DFT results

formula; symmetry; system; theory; formation energy with the Fermi level at midgap [eV]
half-Heusler ZrNiSn; F-43m; carbon replacing tin, in the growth that favours it most; r2SCAN with HSE06 band edges; 4.62